DFT results

With PBEsol on HSE06 geometries, we obtain for a complex of a fluorine atom occupying an oxygen lattice site and a nitrogen atom occupying an oxygen lattice site in hexagonal La2O3 (charge -1, spin 1/2, on the O site with 6 La at a mean 2.73 Å and the O site with 4 La at a mean 2.39 Å, about Cs symmetry, nucleus: La with 1 N at 2.33 Å, 5 O at 2.35 to 2.89 Å and 1 F at 2.82 Å, 3.73 Å from the atom with the most spin, mean of 2 alike) (remark: hardly checked against measurements for such a metal; this charge is never the stable one; the defect's images may have set the spin's place; the orbital term is left out, and may be large; the isotropic part lacks core polarization) a ¹³⁹La isotropic hyperfine coupling constant of -4.99 MHz and a ¹³⁹La dipolar hyperfine term A_dip (A∥ = A_iso + 2A_dip) of 2.19 MHz.
Calculations on C on O's site next to La on Hf's site in monoclinic HfO2 (P21/c) (charge -2, spin 1/2, on the O site with 4 Hf at a mean 2.20 Å, about C1 symmetry, nucleus: La with 6 O at 2.25 to 2.46 Å and 1 C at 2.37 Å, part of the defect, 2.37 Å from the atom with the most spin) with r²SCAN on HSE06 geometries (remark: the isotropic part lacks core polarization) yield a ¹³⁹La isotropic hyperfine coupling constant of 366 MHz and a ¹³⁹La dipolar hyperfine term A_dip (A∥ = A_iso + 2A_dip) of 72.4 MHz.
Calculations on a complex of a lanthanum atom occupying a hafnium lattice site and an yttrium atom occupying a zirconium lattice site in ordered Hf0.5Zr0.5O2 (No. 7) (polar orthorhombic phase, Hf and Zr in alternate (001) planes, charge -1, spin 1/2, about C1 symmetry, nucleus: La with 8 O at 2.22 to 3.07 Å, part of the defect, 4.71 Å from the atom with the most spin) with hybrid DFT (HSE06) (remark: this charge is never the stable one; the defect's images may have set the spin's place; the isotropic part lacks core polarization) yield a ¹³⁹La isotropic hyperfine coupling constant of 29.3 MHz and a ¹³⁹La dipolar hyperfine term A_dip (A∥ = A_iso + 2A_dip) of 18.4 MHz.